First-principles data

When Mn4P6N12S in I-43m (at 300 K) is calculated with r²SCAN, the phonon thermal conductivity is 26 W m⁻¹ K⁻¹, the polycrystalline lattice thermal conductivity (100 nm grain size) is 7.9 W m⁻¹ K⁻¹ and the phonon thermal diffusivity D$_{ph}$ is 13 mm²/s. We ran r2SCAN with HSE06 band edges on Ba on Rb's site in RbNbO3 in P4mm (remark: further charges may be stable) and found that its (0/1+) CTL above the VBM is 3.05 eV. When Ba$_2$SrZn$_2$ in Cmmm is calculated with r²SCAN, the maximum ρλ over the transport axes is 64.4 ×10⁻¹⁶ Ω m². When the 197Au Mössbauer spectrum of LaAu2Sb in Pmmn is calculated with r²SCAN, the Au Mössbauer ΔE$_Q$ is 1.96 mm/s, the electric field gradient (EFG) V$_{zz}$ at gold nuclei is 17.7 ×10²¹ V/m² and the η of the EFG at Au is 0.53. When BaIrSr$_4$ in C2/c is calculated with r²SCAN, the electric field gradient (EFG) V$_{zz}$ at barium nuclei is 1.72 ×10²¹ V/m², the η of the EFG at Ba is 0.88, the abs(C$_Q$) for Ba is 9.81 MHz, the electric field gradient (EFG) V$_{zz}$ at iridium nuclei is 4.79 ×10²¹ V/m² and the η of the EFG at Ir is 0.56. When ScMn4P2 in P42/mnm is calculated with r2SCAN+SOC, the MAE per unit volume is 0.56 MJ/m³ and the magnetocrystalline anisotropy (MCA) is 0.082 meV per magnetic atom. We ran r2SCAN+SOC on Ni$_{17}$Sr$_2$ in R-3m and found that its μ$_{orb}$ of Sr (spins ∥ c) is -0.002 μ_B and its orbital magnetic moment of strontium with spins along the a axis is -0.002 μ_B. When Pd5SbSe2 in I4/mmm is calculated with r2SCAN+rVV10, the elastic constant C$_{66}$ is 13.5 GPa.